compound & symmetry & case & method & remark & result \\
\hline
Si4O5N2 film on the Si(001) substrate & - & Si atom (bonded to 2 O at 1.65 to 1.68 Å, 1 N at 1.79 Å and 1 Si at 2.43 Å; 2.1 Å from the defect's centre; 1.5 Å into the amorphous Si4O5N2 from the interface) at an O vacancy with added H (charge +1; 0.1 Å into the Si from the interface) in a stack & PBEsol ΔSCF on HSE06 geometries & atoms' shifts narrowly missed their lab check; one small model of the interface; the frozen core made Si's shifts 12% too large in test molecules & Si 2p binding energy shift with respect to the same atom without the defect -0.36 eV; initial-state component of the Si 2p CLS vs. the same atom in the defect-free cell 0.33 eV; Si 2p chemical shift due to final-state effects, relative to the same atom in the defect-free system -0.69 eV \\
model 2 of the amorphous SiO2/amorphous InGaZnO4 heterostructure & - & O atom (bonded to 2 Si at 1.72 to 1.73 Å and 1 In at 2.19 Å; 4.6 Å from the defect's centre; 0.3 Å into the amorphous SiO2 from the interface) at an O vacancy (charge +2; 2.9 Å into the amorphous SiO2 from the interface) in a stack & r²SCAN ΔSCF on HSE06 geometries & atoms' shifts narrowly missed their lab check; one small model of the interface; includes a wider rearrangement of the stack; atoms move off their sites; includes this model's interface dipole; not converged with the cell's size & ΔE_B(O 1s) referenced to the average line position inside the a-InGaZnO4 layer without the defect 3.44 eV \\
Aurivillius-phase SrBi2Ta2O9 & Cmc21 & Al on Ta's site & r2SCAN & this charge state isn't settled & distance between Al and its nearest neighbor O in the +4 charge state 1.80 angstrom; off-centre displacement of the Al atom at charge +4 0.40 angstrom; distance between Al and its nearest neighbor O in the +2 charge state 1.83 angstrom; off-centre displacement of the Al atom at charge +2 0.41 angstrom; distance between Al and its nearest neighbor O in the +1 charge state 1.89 angstrom; off-centre displacement of the Al atom at charge +1 0.29 angstrom \\
[Co(C2H8N2)3]²⁺ complex in water & - & octahedral, quartet, ligand bound by 6 amine N; ligand, in any protonation state: ethylenediamine & B3LYP-D4/C-PCM with no outer waters & - & distance from the Co center to the coordinated amine nitrogen 2.192 angstrom \\